First-principles data

compound, symmetry, system, functional, remark, result
Fe5Co, P4/mmm, -, PBEsol+DMFT, -, maximum dynamically screened moment of a d shell in the paramagnetic state 1.998 Bohr magnetons; largest instantaneous d-electron local moment 2.445 Bohr magnetons
MnK₂Cl₆, No. 225, "sulfur dopant on a chlorine site (SCl), site fraction 1/24", PBEsol+DMFT, -, maximum dynamically screened moment of a d shell in the paramagnetic state 3.238 Bohr magnetons; largest instantaneous d-electron local moment 3.448 Bohr magnetons
Co₂B, No. 140, -, PBEsol+DMFT, -, maximum dynamically screened moment of a d shell in the paramagnetic state 0.457 Bohr magnetons; largest instantaneous d-electron local moment 1.494 Bohr magnetons; mass enhancement m*/m 1.776
SnMnAg₂Br₆, No. 148, -, PBEsol+DMFT, -, maximum dynamically screened moment of a d shell in the paramagnetic state 4.839 Bohr magnetons; largest instantaneous d-electron local moment 4.855 Bohr magnetons
La2FeAlO6, I4/m, -, PBEsol+DMFT, not the ground state, maximum dynamically screened moment of a d shell in the paramagnetic state 4.672 Bohr magnetons; largest instantaneous d-electron local moment 4.702 Bohr magnetons
Co3Pt5, P4/mmm, -, PBEsol+DMFT, -, maximum dynamically screened moment of a d shell in the paramagnetic state 1.319 Bohr magnetons; largest instantaneous d-electron local moment 1.808 Bohr magnetons; mass enhancement m*/m 2.571
Sn₂Ni, No. 225, "neutral tin on the nickel site (SnNi), supercell of 24 atoms", PBEsol+DMFT, -, maximum dynamically screened moment of a d shell in the paramagnetic state 0.061 Bohr magnetons; largest instantaneous d-electron local moment 0.945 Bohr magnetons
Ga₄Mn, No. 166, "tantalum dopant on a manganese site (TaMn), site fraction 1/6", PBEsol+DMFT, -, maximum dynamically screened moment of a d shell in the paramagnetic state 0.553 Bohr magnetons; largest instantaneous d-electron local moment 1.968 Bohr magnetons
Cr₄GeSe₈, No. 216, "neutral germanium on the selenium site (GeSe) (3-fold site), supercell of 26 atoms", PBEsol+DMFT, -, maximum dynamically screened moment of a d shell in the paramagnetic state 3.122 Bohr magnetons; largest instantaneous d-electron local moment 3.366 Bohr magnetons
MnCrVGe, No. 216, "(110) slab, 6.1 Å thick", PBEsol+DMFT, -, maximum dynamically screened moment of a d shell in the paramagnetic state 2.772 Bohr magnetons; largest instantaneous d-electron local moment 3.250 Bohr magnetons
NbO, No. 221, "silicon dopant on a niobium site (SiNb), site fraction 1/12", PBEsol+DMFT, -, maximum dynamically screened moment of a d shell in the paramagnetic state 0.098 Bohr magnetons; largest instantaneous d-electron local moment 1.591 Bohr magnetons
cubic Ti₂MgO₄, -, -, PBEsol+DMFT, -, maximum dynamically screened moment of a d shell in the paramagnetic state 0.406 Bohr magnetons; largest instantaneous d-electron local moment 1.347 Bohr magnetons
CoNiAl, I41md, -, PBEsol+DMFT, -, maximum dynamically screened moment of a d shell in the paramagnetic state 0.741 Bohr magnetons; largest instantaneous d-electron local moment 1.520 Bohr magnetons
Ti₃Fe₂O₈, No. 12, -, PBEsol+DMFT, -, maximum dynamically screened moment of a d shell in the paramagnetic state 3.813 Bohr magnetons; largest instantaneous d-electron local moment 3.845 Bohr magnetons
WMnGa₂O₈, No. 65, -, PBEsol+DMFT, -, maximum dynamically screened moment of a d shell in the paramagnetic state 2.963 Bohr magnetons; largest instantaneous d-electron local moment 3.162 Bohr magnetons
InCuPd₂Sc₄, No. 166, "neutral indium on the palladium site (InPd), supercell of 32 atoms", PBEsol+DMFT, -, maximum dynamically screened moment of a d shell in the paramagnetic state 0.029 Bohr magnetons; largest instantaneous d-electron local moment 0.769 Bohr magnetons